We ran r2SCAN+rVV10 on BiRbSr (Pnma) and found that its lattice thermal conductivity in its worst direction at 300 K by the Boltzmann equation in r2SCAN is 0.69 W/(m K), its share of the lattice thermal conductivity that is tunnelling between modes at 300 K by the Boltzmann equation in r2SCAN is 7 %, its mean width of the phonons, as a share of their frequency, at 300 K by the Boltzmann equation in r2SCAN is 1.7 %, its ratio of the best direction's lattice thermal conductivity to the worst's at 300 K by the Boltzmann equation in r2SCAN is 1.75, its free path beyond which half of the heat is carried at 300 K by the Boltzmann equation in r2SCAN is 22.2 nm and its mean lattice thermal conductivity with one isotope of each element at 300 K by the Boltzmann equation in r2SCAN is 0.97 W/(m K).

When PtI3 (C2/c) is calculated with r2SCAN+rVV10, the lattice thermal conductivity in its worst direction at 300 K by the Boltzmann equation in r2SCAN is 0.50 W/(m K), the share of the lattice thermal conductivity that is tunnelling between modes in r2SCAN with dispersion forces at 300 K is 10 %, the mean width of the phonons, as a share of their frequency, in r2SCAN with dispersion forces at 300 K is 2.1 %, the ratio of the best direction's lattice thermal conductivity to the worst's at 300 K by the Boltzmann equation in r2SCAN is 2.15, the free path beyond which half of the heat is carried at 300 K by the Boltzmann equation in r2SCAN is 14.4 nm and the mean lattice thermal conductivity with one isotope of each element at 300 K by the Boltzmann equation in r2SCAN is 0.72 W/(m K).

When As2BaCe (P63/mmc) is calculated with r2SCAN+rVV10, the lattice thermal conductivity in its worst direction at 300 K by the Boltzmann equation in r2SCAN is 6.29 W/(m K), the share of the lattice thermal conductivity that is tunnelling between modes at 300 K by the Boltzmann equation in r2SCAN is 2 %, the mean width of the phonons, as a share of their frequency, at 300 K by the Boltzmann equation in r2SCAN is 0.6 %, the ratio of the best direction's lattice thermal conductivity to the worst's at 300 K by the Boltzmann equation in r2SCAN is 1.18, the free path beyond which half of the heat is carried at 300 K by the Boltzmann equation in r2SCAN is 28.8 nm and the mean lattice thermal conductivity with one isotope of each element at 300 K by the Boltzmann equation in r2SCAN is 7.11 W/(m K).

We ran r2SCAN+rVV10 on O5V2 (C2/m) (temperature: 300) and found that its lattice thermal conductivity in its worst direction at 300 K by the Boltzmann equation in r2SCAN is 0.86 W/(m K), its ratio of the lattice thermal conductivity in r2SCAN with dispersion forces at 300 K in the best direction to that in the worst is 8.3, its mean lattice thermal conductivity with one isotope of each element at 300 K by the Boltzmann equation in r2SCAN is 4.39 W/(m K), its share of the heat-carrying phonons' scattering that is by four-phonon collisions at 300 K by the Boltzmann equation in r2SCAN is 19 % and its free path beyond which half of the heat is carried at 300 K by the Boltzmann equation in r2SCAN is 13.9 nm.